DFT results

| crystal | space group | case | method | remark | axial ¹⁸³W hyperfine coupling b (A∥ = a + 2b) [MHz] |
|---|---|---|---|---|---|
| ordered Hf<sub>0.5</sub>Zr<sub>0.5</sub>O<sub>2</sub> | Pc, No. 7 | tungsten-for-hafnium substitution (W<sub>Hf</sub>), polar orthorhombic phase, Hf and Zr in alternate (001) planes, charge +1, spin 1/2, about C1 symmetry, nucleus: W with 7 O at 1.93 to 2.21 Å, part of the defect and with the most spin | r²SCAN on HSE06 geometries | transition-metal guests' couplings missed their lab check; the orbital term is left out, and may be large; the isotropic part lacks core polarization; in a test radical the isotropic part was over 25% off the all-electron value | -30.0 |
| monoclinic HfO<sub>2</sub> | - | sulfur-for-oxygen substitution paired with a tungsten-for-hafnium substitution (S<sub>O</sub>–W<sub>Hf</sub>), charge 0, spin 1, on the O site with 3 Hf at a mean 2.08 Å, about C1 symmetry, nucleus: W with 6 O at 2.07 to 2.18 Å and 1 S at 2.28 Å, part of the defect and with the most spin | HSE06 | transition-metal guests' couplings missed their lab check; the orbital term is left out, and may be large; the isotropic part lacks core polarization; in a test radical the isotropic part was over 25% off the all-electron value | 10.1 |